Computed values

Crystal  Symmetry  System  Method  Remark  Result  expt.
ordered WSe₀.₅Te₁.₅  P3m1  Sb on the Te site (site 2 of 3), 1-in-12 replacement  rev-vdW-DF2  -  lattice parameter a 3.485 Å; c 13.69 Å; mean dopant–neighbour distance over the 3 closest atoms 2.786 Å; relative change in volume per atom -0.710 %  -
CeFeNiSi  Cmcm  -  PET-OMat-S (machine-learned potential)  -  E_f -0.57 eV per atom  -
(010) ordered Cd₀.₇₅Hg₀.₂₅Te surface  Cm  thickness t = 9.2 Å  GGA-PBEsol  -  ionisation energy 5.30 eV  -
A15 Mo3Os  Pm-3n  neutral Os-on-Mo antisite, 32-atom cell, Os-rich  r²SCAN  -  energy of formation 0.33 eV  -
anti-K2NiF4-type Ca₄Bi₂O  -  -  PBEsol+D3(BJ)  -  calculated electronic band gap 0.69 eV  -
(100) ordered Si₁.₅Ge₀.₅C surface  Imm2  thickness t = 9.7 Å  LDA  doubtful: it includes the strain energy of another functional's geometry  specific surface energy 1.68 J/m²  -
In₆Se₃Te₂S  Cm  2D slab, 1 monolayer  r2SCAN+D4  -  E_f -0.56 eV per atom  -
(110) titanium nitride surface  -  thickness t = 7.4 Å  vdW-DF  -  work function Φ 2.95 eV  TiN (Fm-3m): work function = 3.74 eV (approximate value)
CoNiZrTiO6  R3  -  GGA-PBEsol  doubtful: the gap is so narrow that the bands may be inverted  directional harmonic mean hole mass ⟨1/mh*⟩⁻¹ 5.810 m_0  -
α-tin monoxide  P4/nmm  2D slab, 1 monolayer  LDA  -  cleavage energy 0.61 J/m²  -
(100) β-AlGaO₃ surface  C2/m  thickness t = 11.8 Å  HSE06@PBE  -  conduction band minimum below the vacuum level 3.45 eV  -
ordered W₀.₅Mo₀.₅Al₅  P312  Cd on the Al site (site 2 of 5), 1-in-30 replacement  GGA-PBE  -  N(E) within ~0.4 eV of EF 0.229 states/eV per atom  -
VCrCSi  R3m  Ta on the vanadium site, 25% Ta doping  r²SCAN  -  lattice parameter a 2.958 Å; c 18.69 Å; mean dopant–neighbour distance over the 3 closest atoms 2.150 Å; relative change in volume per atom 3.149 %  -
(010) ordered Hf₀.₅Ti₀.₅Si surface  P2₁/m  thickness t = 3.7 Å  r²SCAN  -  work function Φ 4.20 eV  -
FeCoP  Pnma  (001) surface, 9.7 Å film  PET-OMat-S (machine-learned potential)  -  specific surface energy 1.97 J/m²  -
PtNiGe₂  Pmc2₁  -  GGA-PBE  -  E_f -0.39 eV per atom  -